formula & case & method & remark & result \\
\hline
polar orthorhombic (Pca21) ZrO2 with Ge on 6.25% of the cation sites and Ce on 6.25% of the cation sites & stress-free, one quasi-random Zr28Ge2Ce2O64 cell, single domain, axis 1 the long one and 3 along the polarization as counted from fluorite & PBEsol & not checked against measurements & effective piezoelectric coefficient d33,f of a clamped film along c -6.20 pm/V \\
anion-doped polar o-Hf$_{0.5}$Zr$_{0.5}$O$_{2}$ with 3.12% of the anion sites occupied by N and 1.56% of the O sites vacant as charge compensation & (111) film, +2% biaxial strain, Hf$_{16}$Zr$_{16}$O$_{61}$N$_{2}$ SQS cell, single domain, axis 1 = long axis, axis 3 ∥ P (fluorite reference) & r2SCAN+rVV10 & not checked against measurements & clamped-film piezoelectric coefficient d$_{33}$,f along the film normal -0.55 pm/V \\